DFT results

HfTiVN3 in P3m1, biaxially strained by -1.6% in the (10-10) plane | MS2 | average DOS within approximately ±0.2 eV of the Fermi level: 0.479 states/eV per atom
Cd2BiCl in R3m | DFT-LDA | average DOS within approximately ±0.2 eV of the Fermi level: 0.213 states/eV per atom | average Fermi velocity: 4.634 10⁵ m/s
MoSiC2 in R3m | GGA-PBE | average DOS within approximately ±0.2 eV of the Fermi level: 0.401 states/eV per atom | average Fermi velocity: 3.045 10⁵ m/s
HfNbN2 in P-6m2, under 15 GPa pressure | GGA-PBE | average DOS within approximately ±0.2 eV of the Fermi level: 0.329 states/eV per atom | average Fermi velocity: 4.757 10⁵ m/s
MoReS2Se2 in P3m1, under 4.5 GPa pressure | GGA-PBE | average DOS within approximately ±0.2 eV of the Fermi level: 0.410 states/eV per atom
tungsten diphosphide in Cmc21, -2% uniaxial strain parallel to [010] | GGA-PBE | average DOS within approximately ±0.2 eV of the Fermi level: 0.178 states/eV per atom | E_strained − E_unstrained: 7.217 meV/atom | applied uniaxial stress (σ > 0 for tension): -7.717 GPa
ScVTe10, free-standing 2D crystal | GGA-PBE | average DOS within approximately ±0.2 eV of the Fermi level: 0.383 states/eV per atom | spin polarization near the Fermi level: 34.42 % | maximum site-projected spin moment: 1.129 μ_B
Gd2SeP in R-3m, biaxially strained by +0.5% in the (0001) plane | GGA-PBE (remark: doubtful) | average DOS within approximately ±0.2 eV of the Fermi level: 0.539 states/eV per atom
Ti3NbN4 in I4/mmm | GGA-PBEsol | average DOS within approximately ±0.2 eV of the Fermi level: 0.439 states/eV per atom
TaSeS, free-standing 2D crystal | GGA-PBE | average DOS within approximately ±0.2 eV of the Fermi level: 0.772 states/eV per atom
Fe in Fm-3m | revPBE (remark: doubtful) | average DOS within approximately ±0.2 eV of the Fermi level: 1.610 states/eV per atom | average Fermi velocity: 3.757 10⁵ m/s
CuMnO2 in C2/m, [010] axis strained by +1.5%, remaining dimensions unchanged | GGA-PBEsol (remark: doubtful) | average DOS within approximately ±0.2 eV of the Fermi level: 0.106 states/eV per atom | spin polarization near the Fermi level: 80.35 % | applied uniaxial stress (σ > 0 for tension): 3.479 GPa
VSSe in P3m1 | r2SCAN+rVV10 | average DOS within approximately ±0.2 eV of the Fermi level: 0.351 states/eV per atom | spin polarization near the Fermi level: 4.45 % | maximum site-projected spin moment: 1.012 μ_B
rock-salt carborundum in Fm-3m | r2SCAN+D3(BJ) | average DOS within approximately ±0.2 eV of the Fermi level: 0.087 states/eV per atom
CuCd in Pm-3m | r²SCAN | average DOS within approximately ±0.2 eV of the Fermi level: 0.249 states/eV per atom | average Fermi velocity: 14.54 10⁵ m/s
YIn3N4 in Pmmm | PW91 (remark: doubtful) | average DOS within approximately ±0.2 eV of the Fermi level: 0.011 states/eV per atom
ordered Hf0.5Zr0.25Ti0.25N in P2/m, biaxially strained by -1% in the (100) plane | GGA-PBEsol | average DOS within approximately ±0.2 eV of the Fermi level: 0.347 states/eV per atom | E_strained − E_unstrained: 3.660 meV/atom | ⟨σ∥⟩ (tension positive): -5.109 GPa
HfNiGeSi in Pm | rSCAN | average DOS within approximately ±0.2 eV of the Fermi level: 0.479 states/eV per atom
tetragonal TaRu, +1.2% uniaxial strain parallel to [100] | MS2 | average DOS within approximately ±0.2 eV of the Fermi level: 1.001 states/eV per atom | average Fermi velocity: 4.795 10⁵ m/s
PdCo7 in Fmmm | rev-vdW-DF2 | average DOS within approximately ±0.2 eV of the Fermi level: 1.130 states/eV per atom | spin polarization near the Fermi level: -73.68 % | maximum site-projected spin moment: 1.662 μ_B
SrPbRu2O6 in I-42m | GGA-PBEsol | average DOS within approximately ±0.2 eV of the Fermi level: 0.531 states/eV per atom | spin polarization near the Fermi level: -28.17 % | maximum site-projected spin moment: 0.923 μ_B
CoPtSi2 in P4/mmm | GGA-PBEsol | average DOS within approximately ±0.2 eV of the Fermi level: 0.673 states/eV per atom | average Fermi velocity: 4.472 10⁵ m/s
LiAl3 in P63/mmc | rSCAN (remark: doubtful) | average DOS within approximately ±0.2 eV of the Fermi level: 0.335 states/eV per atom
FeCoNi in Imm2, +1.5% uniaxial strain parallel to [010] | DFT-LDA (remark: doubtful) | average DOS within approximately ±0.2 eV of the Fermi level: 1.585 states/eV per atom | spin polarization near the Fermi level: -16.51 %